DFT results

Crystal, Symmetry, System, Theory, Result
HfZrO4, P21/m, +1.12% shear strain between [001] and [010], PBE, conduction-band effective mass 0.91 m_0
Cu3GeTe, "Pmmm, no. 47", -, PET-OMAD-S (machine-learned potential), formation energy 0.36 eV/atom